Simulation summary

With DFT-PBEsol, we obtain for Na2CO3 (C2/m) (+3% uniaxial strain along [001]) an electron effective mass m* of 0.61 m_e.